DFT results

| formula | symmetry | system | functional | average volume per atom [Å3/atom] |
|---|---|---|---|---|
| Pb1 S2 Zn1 | P3m1 | - | PBE+U | 26.4 |
| Hg1 Pb6 Se8 Zn1 | P2/m | biaxially strained by +1.2% in the (001) plane | MACE-MPA-0 (machine-learned potential) | 30.6 |